Simulation summary

When Rb2CuBr7 (space group I4/mmm, no. 139) is calculated with r2SCAN+rVV10 shifted to the HSE06 gap, the real refractive index (589 nm) is 1.67. We ran r2SCAN+U shifted to the HSE06 gap on Li3V5O8 (space group C2/m, no. 12) and found that its real refractive index (589 nm) is 1.43.